Calculated properties

At the DFT-HSE06 level, cubic CaSiO$_3$ perovskite (at p = 6 GPa) shows a mean electron mass of 0.39 m_e. According to DFT (LDA), C$_4$H$_3$N$_3$ (Pc) (remark: doubtful) has a mean electron mass of 3.78 m_e. At the DFT-PBEsol level, Cs$_2$MgSnS$_4$ (I$\bar{4}$2m) shows a mean electron mass of 0.38 m_e. At the GAM level, CdZn3Se3Te (Imm2) shows a mean electron mass of 0.07 m_e. At the rVV10 level, C$_4$H$_4$I$_2$HgN$_2$ (C2/c) shows a mean electron mass of 0.50 m_e. According to DFT (LDA), SnPtS$_3$Se (Pm) has a mean electron mass of 0.50 m_e. At the LAK level, LaAlHfO$_5$ (C2/c) shows a mean electron mass of 0.66 m_e. At the TASK level, C$_2$H$_8$N$_4$O$_3$ (P2$_1$/c) (at p = 2 GPa) (remark: doubtful) shows a mean electron mass of 3.98 m_e. According to PBEsol+D3(BJ), C$_6$N$_4$ (P2$_1$/c) (+1.6% biaxial (010) strain at constant perpendicular cell length) has a mean electron mass of 1.61 m_e. At the HSE06+D3(BJ) level, C24H16F4I2N2 (P-1) (-1.2% uniaxial strain along [010]) (remark: doubtful: the cells may differ in a second way, such as a distortion that only some of them made, so their differences needn't come from the stated change) shows a mean electron mass of 3.97 m_e. According to LDA (VWN), GaNbO$_4$ (Cmmm) has a mean electron mass of 0.59 m_e. According to DFT-PBEsol, Au$_2$HgSiS$_3$Se (Cm) (lattice parameters set to Ag$_2$HgSiS$_3$Se values) (remark: doubtful) has a mean electron mass of 0.31 m_e. At the rVV10 level, chrysene (C$_{18}$H$_{12}$) (at p = 1 GPa) shows a mean electron mass of 1.14 m_e. According to GLLB-SC, Cd$_2$BeS$_2$Se (Imm2) has a mean electron mass of 0.20 m_e. Experimentally, CdS (phase not stated) at ambient pressure has an electron mass of 0.21 m_e (weighted average over directions). At the r²SCAN+SOC level, CdS (R3m) (at p = 3 GPa) shows a mean electron mass of 0.16 m_e. According to DFT-r2SCAN, PbHfO$_3$ (Amm2) has a mean electron mass of 0.34 m_e. According to DFT-r2SCAN, BaSr$_3$Mg$_4$Bi$_4$S$_2$ (Amm2) has a mean electron mass of 0.12 m_e. At the DFT-r2SCAN level, Zr$_2$Mo$_3$WO$_{16}$ (P1) ((001) plane strained biaxially by +0.5%) shows a mean electron mass of 1.83 m_e. At the DFT (LDA) level, TaNbO$_5$ (Pm) ((001) plane strained biaxially by +2.4%) (remark: doubtful) shows a mean electron mass of 0.40 m_e. At the DFT (LDA) level, AlB$_2$N$_2$P (P3m1) shows a mean electron mass of 0.39 m_e. According to DFT-PBEsol, ScAuV2O7 (C2) (remark: doubtful: two programs disagree under PBEsol) has a mean electron mass of 2.59 m_e. At the DFT-r2SCAN level, KTlCdHfS$_4$ (I222) shows a mean electron mass of 0.77 m_e. According to r²SCAN+D3(BJ), C$_6$HBr$_2$N$_3$O$_6$ (C2) (at p = 1.5 GPa) (remark: doubtful) has a mean electron mass of 3.36 m_e. At the DFT-PBEsol level, Li$_2$C$_2$N$_2$SeS (P1) (67% unlike-species pairs, P1 ordering) (remark: doubtful) shows a mean electron mass of 1.43 m_e. According to DFT-r2SCAN, ordered SrSe$_{0.8}$Te$_{0.2}$ (I4/m) (remark: doubtful) has a mean electron mass of 0.39 m_e. According to DFT-PBEsol, GeC (P3m1) (at p = 2 GPa) has a mean electron mass of 0.46 m_e. According to HSE03, RbCaH$_3$ (Pm$\bar{3}$m) has a mean electron mass of 0.49 m_e. At the DFT-r2SCAN level, Y4SiO8 (C2/m) shows a mean electron mass of 0.57 m_e. According to DFT-r2SCAN, Na$_2$TeCl$_4$Br$_2$ (I4/mmm) has a mean electron mass of 0.50 m_e. At the mBJ level, In3AlP3Sb (Pm) shows a mean electron mass of 0.14 m_e. At the TASK level, B4 MgSe ([11$\bar{2}$0] axis strained uniaxially by -0.75%) shows a mean electron mass of 0.26 m_e. At the DFT-PBEsol level, ordered AlAs$_{0.8}$Sb$_{0.2}$ (I$\bar{4}$) ([001] axis strained uniaxially by +1.5%) shows a mean electron mass of 0.32 m_e.